DFT results

- Na segregated at the Σ5 (310)[001] symmetric tilt grain boundary in bcc Mo, Mo substitutional site, 2.1 Å off the boundary plane, 1 solute/0.78 nm²: DFT (r2SCAN) (remark: this method missed its lab check) E_seg relative to a substitutional site in bulk Mo (negative if bound) -0.30 eV